| formula | functional | remark | thermochemical threshold energy at 0 K [eV] |
|---|---|---|---|
| the gas-phase dissociative ionization e⁻ + AsOI → AsO + I⁺ + 2 e⁻ | r2SCAN-D4//ωB97X-D3(BJ) | not checked against measurements | 12.72 |
| the gas-phase dissociative ionization e⁻ + NbCl5 → NbCl4⁺ + Cl + 2 e⁻ | r2SCAN-D4//ωB97X-D3(BJ) | not checked against measurements | 10.71 |
| gas-phase dissociative electron attachment e⁻ + SeMe(NCO) → Se(NCO) + CH3⁻ | r2SCAN-D4//ωB97X-D3(BJ) | not checked against measurements | 2.53 |
| gas-phase dissociative ionization e⁻ + SiF4(NMe3) → SiF4⁺ + NMe3 + 2 e⁻ | B2GP-PLYP-D3(BJ)//ωB97X-D3(BJ) | not checked against measurements | 15.86 |
| the gas-phase dissociative electron attachment e⁻ + Zr(MeCp)2Me(OMe) → Zr(MeCp)Me(OMe) + MeCp⁻ | r2SCAN-D4//ωB97X-D3(BJ) | not checked against measurements | 2.19 |
| gas-phase ion-pair formation e⁻ + AlCl2(NMe3) → AlCl2⁻ + NMe3⁺ + e⁻ | B2GP-PLYP-D3(BJ)//ωB97X-D3(BJ) | not checked against measurements | 6.89 |
| reaction CF2(g) + e⁻ → CF⁻(g) + F(g) | B2GP-PLYP-D3(BJ)//ωB97X-D3(BJ) | not checked against measurements | 4.75 |
| reaction GeFBr(g) + e⁻ → GeBr⁺(g) + F(g) + 2e⁻ | CCSD(T)//ωB97X-D3(BJ) | not checked against measurements | 12.68 |
| dissociative (e,2e) reaction of gas-phase CF3Br leading to neutral CF2Br and the F⁺ ion | ωB97M-V//ωB97X-D3(BJ) | - | 22.68 |
| reaction PFCl2(g) + e⁻ → PFCl⁺(g) + Cl(g) + 2e⁻ | B2GP-PLYP-D3(BJ)//ωB97X-D3(BJ) | not checked against measurements | 12.09 |
| gas-phase ion-pair dissociation e⁻ + SiHClBr2 → SiClBr2⁺ + H⁻ + e⁻ | PBE0-D3(BJ)//ωB97X-D3(BJ) | not checked against measurements | 10.75 |
| gas-phase ion-pair dissociation e⁻ + AuF2 → AuF⁺ + F⁻ + e⁻ | PBE0-D3(BJ)//ωB97X-D3(BJ) | not checked against measurements | 10.70 |
| dissociative (e,2e) reaction of gas-phase CHFBr leading to neutral CFBr and the H⁺ ion | PBE0-D3(BJ)//ωB97X-D3(BJ) | not checked against measurements | 17.03 |
| the gas-phase dissociative electron attachment e⁻ + ZnCl(OSiH3) → Zn(OSiH3) + Cl⁻ | PBE0-D3(BJ)//ωB97X-D3(BJ) | not checked against measurements | 0.88 |
| gas-phase ion-pair formation e⁻ + SiF(NMe2) → Si(NMe2)⁺ + F⁻ + e⁻ | PBE0-D3(BJ)//ωB97X-D3(BJ) | not checked against measurements | 9.43 |
| Co⁺ + S + 2e⁻ channel of gas-phase CoS electron ionization | ωB97M-V//ωB97X-D3(BJ) | not checked against measurements | 10.89 |